## W(NtBu)2(NMe2)2 adsorbed on bare Ir(111), 0.63 intact molecules per nm²
rev-vdW-DF2 results
shortest W-Ir bond length between adsorbate and surface: 2.63 Å